Calculated properties

| Compound | System | Theory | Bader charge of Ca (ground state) [e] |
|---|---|---|---|
| rhombohedral perovskite lanthanum aluminum oxide | calcium–nitrogen complex (Ca_La–N_O), charge +2, atom: Ca with 1 N at 2.29 Å, 9 O at 2.34 to 2.87 Å and 1 Al at 2.88 Å, part of the defect | r2SCAN | 1.58 |